Q: What does r²SCAN give for an O atom (bonded to 2 In and 2 Zn; 3.49 Å from the defect) at an O vacancy holding one H (charge -1; as H on metal; the missing O was bonded to 2 In, 1 Ga and 1 Zn; nearest metals Ga at 1.8 Å, In at 2.1 Å, In at 2.2 Å, Zn at 2.2 Å and In at 3.5 Å) in non-crystalline In–Ga–Zn oxide with [In]:[Ga]:[Zn] = 5:1:3 (remark: such values missed their lab check; a learned potential made the glass; it may ionize in a larger cell; metals trap two of the electrons, and in HSE06 such forms are almost never as stable as charge +1)?
A: The ¹⁷O quadrupole coupling C_Q (eQV_zz/h) is -3.15 MHz and the quadrupolar asymmetry is 0.66.

Q: What does r²SCAN give for an O atom (bonded to 2 In and 2 Zn; 3.85 Å from the defect) at an O vacancy (charge +2; the missing O was bonded to 3 In and 1 Zn; nearest metals In at 2.0 Å, Zn at 2.3 Å, In at 2.4 Å, In at 2.7 Å and In at 3.5 Å) in amorphous In-Zn oxide (In:Zn = 1:3) (remark: such values missed their lab check; a learned potential made the glass; includes a lasting rearrangement of the glass)?
A: The ¹⁷O quadrupole coupling C_Q (eQV_zz/h) is 1.61 MHz and the quadrupolar asymmetry is 0.71.

Q: What does r²SCAN give for an O atom (bonded to 2 In, 1 Ga and 1 Zn; 2.73 Å from the defect) at an O vacancy holding one H (charge -1; as H on metal; the missing O was bonded to 1 In, 1 Ga and 2 Zn; nearest metals Ga at 1.7 Å, Zn at 1.9 Å, Zn at 1.9 Å, In at 2.6 Å and Ga at 3.2 Å) in non-crystalline In–Ga–Zn oxide with [In]:[Ga]:[Zn] = 4:2:3 (remark: such values missed their lab check; a learned potential made the glass; metals trap two of the electrons, and in HSE06 such forms are almost never as stable as charge +1; the sign means little, as η is near 1)?
A: The ¹⁷O quadrupole coupling C_Q (eQV_zz/h) is 2.69 MHz and the quadrupolar asymmetry is 0.98.

Task: estimate the LAK on r2SCAN geometries result for an O atom (bonded to 3 In and 1 Zn; 3.51 Å from the defect) at an O vacancy (charge 0; the missing O was bonded to 2 In, 1 Ga and 1 Zn; nearest metals In at 1.7 Å, Ga at 1.8 Å, In at 2.7 Å, Zn at 2.7 Å and Ga at 3.6 Å) in amorphous In-Ga-Zn oxide (In:Ga:Zn = 3:1:2) (remark: such values missed their lab check; a learned potential made the glass).
Answer: ¹⁷O quadrupole coupling C_Q (eQV_zz/h) -2.17 MHz

Q: What does LAK on r2SCAN geometries give for an O atom (bonded to 2 Ga and 2 Zn; to 2 Ga and 1 Zn without the defect; 3.16 Å from the defect) at an O vacancy holding one H (charge +1; as H on metal; the missing O was bonded to 2 In, 1 Ga and 1 Zn; nearest metals In at 2.0 Å, Zn at 2.1 Å, In at 2.4 Å, Ga at 3.0 Å and Ga at 3.3 Å) in non-crystalline In–Ga–Zn oxide with [In]:[Ga]:[Zn] = 1:3:2 (remark: such values missed their lab check; a learned potential made the glass; the sign means little, as η is near 1)?
A: The ¹⁷O quadrupole coupling C_Q (eQV_zz/h) is -1.50 MHz.

Q: What does r²SCAN give for an O atom (bonded to 2 In and 2 Ga at 1.91 to 2.26 Å) in amorphous In-Ga oxide (In:Ga = 2:1) (defect-free, quenched sample 7) (remark: such values missed their lab check; a learned potential made the glass)?
A: The ¹⁷O quadrupole coupling C_Q (eQV_zz/h) is -1.49 MHz and the quadrupolar asymmetry is 0.50.

Q: What does r²SCAN give for an O atom (bonded to 1 Ga and 2 Zn; 3.51 Å from the defect) at interstitial H (charge -1; as a hydroxyl; nearest metals Zn at 2.6 Å, Zn at 2.6 Å, Zn at 2.6 Å, Ga at 2.7 Å and Zn at 2.7 Å) in non-crystalline In–Ga–Zn oxide with [In]:[Ga]:[Zn] = 1:3:6 (remark: such values missed their lab check; a learned potential made the glass; metals trap two of the electrons, and in HSE06 such forms are almost never as stable as charge +1; includes a lasting rearrangement of the glass)?
A: The ¹⁷O quadrupole coupling C_Q (eQV_zz/h) is -4.94 MHz and the quadrupolar asymmetry is 0.80.

Task: estimate the HSE06 on r2SCAN geometries result for an O atom (bonded to 2 Ga and 1 Zn at 1.81 to 1.97 Å) in non-crystalline Ga-Zn oxide of metal composition Ga:Zn = 1:2 (pristine, quenched model 3) (remark: such values missed their lab check; a learned potential made the glass; the sign means little, as η is near 1).
Answer: ¹⁷O quadrupole coupling C_Q (eQV_zz/h) -5.40 MHz